Crystal, Case, Functional, Remark, "Site-averaged In 3d CLS in 4-fold oxygen coordination (7 sites, site BE minus mean In BE in the defect-free film) [eV]", "Site-averaged In 3d CLS in 5-fold oxygen coordination (6 sites, site BE minus mean In BE in the defect-free film) [eV]", Zn 2p core-level shift (CLS) averaged over 8 Zn sites and referenced to the mean Zn binding energy in the defect-free film [eV], Lowest Zn 2p binding energy shift among 8 Zn sites with respect to the Zn average in the defect-free film [eV], "Zn 2p chemical shift with respect to the average Zn 2p binding energy in the defect-free film, highest of 8 sites where that atom is zinc [eV]"
low-density amorphous InGaZnO4 (5.53 g/cm³), metal atom (of those within 4 Å) whose 1s level changes most at an O vacancy (charge +2), r2SCAN ΔSCF, "not checked against measurements; a learned potential made the glass; without the cell's charged background, about 0.2 eV higher per unit of positive charge; some sites include a lasting rearrangement of the glass", 0.67, 0.36, 0.84, 0.59, 1.13